DFT results

With r2SCAN, we obtain for Al-site-doped AlN (P63mc, [Ge]/([Ge]+[Al]) = 2.78%, N_Ge = 1.3×10²¹ cm⁻³) (neutral dopants arranged periodically, fixed undoped r2SCAN cell, without spin-orbit interaction) (remark: not checked against measurements) a magnetic moment per dopant of 1 μB, a magnetic moment on Ge of 0.25 μB and a magnetic moment on Ge's neighbors of 0.45 μB.